Computed values

crystal; symmetry; case; theory; calculated VBM–CBM gap [eV]; expt.
wurtzite copper iodide; -; -; HSE; 2.74; CuI (F-43m): band gap = 3.0 eV
rhombohedral ScIn2AlO6; No. 146; uniaxial strain ε = -1% along [0001]; MS2; 2.92; -
monoclinic ZrSi2N4; No. 6; -; GFN1-xTB (tight binding); 1.30; -
monoclinic Sr2HfZrO6; No. 14; under biaxial strain of +1.6% in the (001) plane; TASK; 4.98; -